DFT results

PBE+U gives CoV₂P₄O₁₄ (space group P1̄) an a-axis lattice constant of 4.880 angstrom, a lattice parameter b of 6.968 angstrom and a cell length c of 7.819 angstrom. PBE+D3 gives Ca₅ZnO₆ (space group P6̄m2) a me* of 0.48 m_0. DFT-PBE gives HgZnSe₂ (space group P3m1) (+0.8% isotropic strain within the (0001) plane) an atomic volume of 27.3 Å3/atom. HSE06@PBE gives thortveitite-type In2Ge2O7 (space group C2/m) (+3.6% biaxial strain in the (010) plane) a calculated bandgap of 3.18 eV. Experiment gives unstrained In2Ge2O7 (C2/m) a band gap of 4.43 eV. DFT-PBEsol gives CoPt₂NiAl₄ (space group Amm2) an atomic volume of 13.0 Å3/atom. DFT (LDA) predicts that HfZrN (space group Cmmm) (at 16 GPa) has a density of states at the Fermi level of 0.493 states/eV per atom. DFT (LDA) gives CdMgTe2 (space group P3m1) a calculated bandgap of 1.26 eV. DFT-PBEsol predicts that Mg₂STe (space group P6₃mc) has a ρ of 3.146 g cm⁻³, a ⟨dNN⟩ of 2.532 angstrom, an a-axis lattice constant of 4.277 angstrom, a cell length c of 13.88 angstrom and a Mg-site bond length averaged over the 4 nearest neighbours of 2.623 angstrom. revPBE gives Ag2YInTe4 (space group I-4) a formation energy of -0.55 eV/atom. DFT-PBE gives Cs2PbSnBr6 (space group P4/mmm) (-1.2% biaxial strain in the (110) plane) a calculated direct gap Eg,dir of 0.994 eV. GFN1-xTB (tight binding) predicts that Ga4PAs2Sb (space group Pmm2) has an atomic volume of 24.8 Å3/atom. DFT-PBE gives Co2Si-type dinickel germanide (+1.5% biaxial strain parallel to (010), zero out-of-plane strain) a density of states N(E) averaged over approximately EF ± 0.4 eV of 0.505 states/eV per atom, a ΔE vs. the undeformed cell of 5.339 meV atom⁻¹ and a mean biaxial stress (tension positive) of 4.745 GPa. PBE+D3(BJ) predicts that gamma-gallium selenide (-0.75% isotropic strain within the (0001) plane) (remark: without LO-TO splitting) has a highest phonon wavenumber at q = 0 (without LO–TO splitting) of 313 cm^-1. When unstrained GaSe (γ, R3m) is measured, the highest zone-centre phonon is 307.4 cm⁻¹ (single crystal, 298 K, A1 mode, Raman scattering). SCAN predicts that alpha-manganese telluride (space group P6₃/mmc) (+2.4% biaxial strain parallel to (0001), zero out-of-plane strain) has a maximum local spin moment of 4.188 μ_B. In the lab, unstrained MnTe (NiAs type, P63/mmc) shows an ordered moment of 5 μB (for Mn). SCAN predicts that an atomically thin sheet of W₂SSe₃ (uniaxially strained in-plane by +1%, normal to a shortest lattice vector) has a me* of 0.29 m_0. DFT-r2SCAN gives HfWO₅ (space group Pmm2) (+2% isotropic strain within the (001) plane) (remark: doubtful) a ΔE vs. the undeformed cell of 15.38 meV atom⁻¹.